r2SCAN gives Ru2Al3 in I4/mmm (-3% biaxial strain in the (110) plane) a strain normal to the (110) plane of 1.773 %.

r2SCAN gives MnFe2Co3 in #123 (-1.2% isotropic strain within the (110) plane) a strain normal to the (110) plane of 0.680 %.

r2SCAN gives BaIn2Ga2 in #139 (+3.6% isotropic strain within the (110) plane) a strain normal to the (110) plane of -2.030 %.

r2SCAN gives Y2CoPtB in #123 (+1.5% isotropic strain within the (110) plane) a strain normal to the (110) plane of -1.357 %.

r2SCAN gives CaPtSiGe2 in I4mm (+1.2% biaxial strain in the (110) plane) a strain normal to the (110) plane of -1.341 %.

r2SCAN predicts that Ti5MoCo4 in #123 (+0.75% isotropic strain within the (110) plane) has a strain normal to the (110) plane of -0.790 %.

r2SCAN gives HfThCl8 in #119 (+0.5% isotropic strain within the (110) plane) a strain normal to the (110) plane of -0.424 %.

r2SCAN gives ordered Mg0.5Cd0.5Sc4Zr in #139 (-0.8% isotropic strain within the (110) plane) a strain normal to the (110) plane of 0.524 %.